Calculated properties

At the r2SCAN+U level, SrBiCoSbO6 [R3] shows a ρ_calc of 6.79 g/cm³ and a decomposition energy ΔE_d (compound minus competing phases) of 92 meV/atom. At the r2SCAN+rVV10 level, Zr2OSe3 [R-3m] shows a calculated VBM–CBM gap of 0.54 eV.